Computed values

amorphous InGaZnO4, O atom (neighbours Ga at 1.84 Å (which has 4 O), Zn at 1.89 Å (2 O), Zn at 1.98 Å (4 O); 3.25 Å from the defect) at an O vacancy holding one H (charge +1; as H on metal; the missing O was bonded to 1 Ga and 2 Zn; nearest metals Zn at 1.8 Å, Zn at 2.6 Å, Ga at 3.5 Å, Zn at 3.6 Å and Zn at 3.6 Å) / HSE06 on r2SCAN geometries (remark: such values missed their lab check; a learned potential made the glass; includes a lasting rearrangement of the glass) / ¹⁷O C_Q 3.83 MHz / asymmetry parameter of the nuclear quadrupole interaction 0.65
amorphous In-Ga-Zn oxide (In:Ga:Zn = 5:1:6), O atom (bonded to 4 In; 3.70 Å from the defect) at interstitial H (charge +1; as a hydroxyl; nearest metals Zn at 2.4 Å, Zn at 2.5 Å, In at 2.5 Å, Zn at 2.5 Å and Ga at 2.6 Å) / LAK on r2SCAN geometries (remark: such values missed their lab check; a learned potential made the glass) / ¹⁷O C_Q -2.48 MHz
amorphous Ga-Zn oxide (Ga:Zn = 1:5), O atom (bonded to 2 Ga and 2 Zn; 3.09 Å from the defect) at an O vacancy (charge 0; the missing O was bonded to 1 Ga and 3 Zn; nearest metals Zn at 1.3 Å, Zn at 1.6 Å, Zn at 1.8 Å, Ga at 2.3 Å and Zn at 3.3 Å) / r²SCAN (remark: such values missed their lab check; a learned potential made the glass) / ¹⁷O C_Q 3.24 MHz / asymmetry parameter of the nuclear quadrupole interaction 0.74
amorphous indium gallium zinc oxide with an atomic ratio of In:Ga:Zn = 10:1:1, O atom (bonded to 2 In and 1 Ga; 2.41 Å from the defect) at interstitial H (charge +1; as a hydroxyl; nearest metals In at 2.6 Å, In at 2.7 Å, In at 2.7 Å, Ga at 2.9 Å and In at 3.0 Å) / LAK on r2SCAN geometries (remark: such values missed their lab check; a learned potential made the glass; the sign means little, as η is near 1) / ¹⁷O C_Q 3.58 MHz
amorphous indium gallium zinc oxide with an atomic ratio of In:Ga:Zn = 2:1:2, O atom (bonded to 3 In; 3.69 Å from the defect) at interstitial H (charge -1; as a hydroxyl; nearest metals Zn at 2.5 Å, In at 2.6 Å, Ga at 2.6 Å, Zn at 2.6 Å and Zn at 2.7 Å) / LAK on r2SCAN geometries (remark: such values missed their lab check; a learned potential made the glass; it may ionize in a larger cell; metals trap two of the electrons, and in HSE06 such forms are almost never as stable as charge +1) / ¹⁷O C_Q 5.79 MHz
amorphous indium gallium zinc oxide with an atomic ratio of In:Ga:Zn = 1:2:1, O atom (bonded to 2 In and 2 Zn; 3.00 Å from the defect) at interstitial H (charge -1; as a hydroxyl; nearest metals Zn at 2.3 Å, Ga at 2.4 Å, Zn at 2.9 Å, In at 2.9 Å and Ga at 3.0 Å) / r²SCAN (remark: such values missed their lab check; a learned potential made the glass; metals trap two of the electrons, and in HSE06 such forms are almost never as stable as charge +1; includes a lasting rearrangement of the glass) / ¹⁷O C_Q 2.43 MHz / asymmetry parameter of the nuclear quadrupole interaction 0.78
amorphous indium gallium zinc oxide with an atomic ratio of In:Ga:Zn = 1:1:2, O atom (bonded to 1 In and 3 Zn; 3.41 Å from the defect) at an O vacancy (charge 0; the missing O was bonded to 1 In, 1 Ga and 2 Zn; nearest metals In at 1.5 Å, Zn at 2.2 Å, Zn at 2.3 Å, Ga at 2.7 Å and Zn at 3.5 Å) / HSE06 on r2SCAN geometries (remark: such values missed their lab check; a learned potential made the glass) / ¹⁷O C_Q -3.88 MHz
amorphous indium gallium zinc oxide with an atomic ratio of In:Ga:Zn = 3:2:1, O atom (bonded to 3 In; 3.03 Å from the defect) at an O vacancy holding one H (charge -1; as H on metal; the missing O was bonded to 2 In, 1 Ga and 1 Zn; nearest metals Ga at 2.1 Å, In at 2.1 Å, Zn at 2.4 Å, In at 2.5 Å and In at 3.6 Å) / LAK on r2SCAN geometries (remark: such values missed their lab check; a learned potential made the glass; metals trap two of the electrons, and in HSE06 such forms are almost never as stable as charge +1; includes a lasting rearrangement of the glass) / ¹⁷O C_Q 3.49 MHz
amorphous indium gallium zinc oxide with an atomic ratio of In:Ga:Zn = 4:2:3, O atom (bonded to 3 In; 2.66 Å from the defect) at an O vacancy (charge 0; the missing O was bonded to 1 In, 1 Ga and 1 Zn; nearest metals Ga at 1.5 Å, In at 1.7 Å, Zn at 2.3 Å, In at 3.2 Å and Zn at 3.4 Å) / HSE06 on r2SCAN geometries (remark: such values missed their lab check; a learned potential made the glass) / ¹⁷O C_Q 4.82 MHz
amorphous In-Zn oxide (In:Zn = 1:3), O atom (bonded to 1 In and 3 Zn at 1.88 to 2.22 Å), defect-free, quenched sample 1 / r²SCAN (remark: such values missed their lab check; a learned potential made the glass) / ¹⁷O C_Q 2.88 MHz / asymmetry parameter of the nuclear quadrupole interaction 0.35
amorphous indium gallium zinc oxide with an atomic ratio of In:Ga:Zn = 2:1:1, O atom (bonded to 3 In; 3.04 Å from the defect) at an O vacancy (charge 0; the missing O was bonded to 3 In; nearest metals In at 1.7 Å, In at 1.9 Å, In at 2.3 Å, In at 3.1 Å and Ga at 3.3 Å) / r²SCAN (remark: such values missed their lab check; a learned potential made the glass) / ¹⁷O C_Q 3.82 MHz / asymmetry parameter of the nuclear quadrupole interaction 0.47
amorphous In-Zn oxide (In:Zn = 5:1), O atom (bonded to 4 In; 3.48 Å from the defect) at interstitial H (charge -1; as a hydroxyl; nearest metals In at 2.5 Å, In at 2.6 Å, In at 2.6 Å, In at 2.7 Å and In at 3.0 Å) / LAK on r2SCAN geometries (remark: such values missed their lab check; a learned potential made the glass; it may ionize in a larger cell; metals trap two of the electrons, and in HSE06 such forms are almost never as stable as charge +1; includes a lasting rearrangement of the glass) / ¹⁷O C_Q -1.68 MHz
amorphous indium gallium zinc oxide with an atomic ratio of In:Ga:Zn = 1:1:4, O atom (bonded to 1 In and 3 Zn; 3.37 Å from the defect) at an O vacancy (charge +2; the missing O was bonded to 1 In and 3 Zn; nearest metals In at 1.6 Å, Zn at 2.5 Å, Zn at 2.5 Å, Zn at 2.7 Å and Ga at 3.0 Å) / LAK on r2SCAN geometries (remark: such values missed their lab check; a learned potential made the glass) / ¹⁷O C_Q 3.29 MHz
a-InZnO (In:Zn = 1:5), O atom (bonded to 1 In and 3 Zn; 3.64 Å from the defect) at an O vacancy (charge +2; the missing O was bonded to 3 In; nearest metals In at 2.1 Å, In at 2.3 Å, In at 2.9 Å, Zn at 2.9 Å and Zn at 3.1 Å) / LAK on r2SCAN geometries (remark: such values missed their lab check; a learned potential made the glass; includes a lasting rearrangement of the glass) / ¹⁷O C_Q -1.68 MHz
glassy In2O3, O atom (bonded to 3 In; 3.37 Å from the defect) at an O vacancy holding two H (charge +2; as one H on metal and a hydroxyl; the missing O was bonded to 4 In; nearest metals In at 2.0 Å, In at 2.3 Å, In at 2.4 Å, In at 3.0 Å and In at 3.7 Å) / LAK on r2SCAN geometries (remark: such values missed their lab check; a learned potential made the glass) / ¹⁷O C_Q 2.89 MHz
a-InGaO (In:Ga = 2:1), O atom (bonded to 2 In and 1 Ga at 1.86 to 2.13 Å) (the higher in coupling of 2 such), sample 1, generated by quenching, no defect introduced / r2SCAN with semicore states (remark: such values missed their lab check; a learned potential made the glass) / ¹⁷O C_Q 5.79 MHz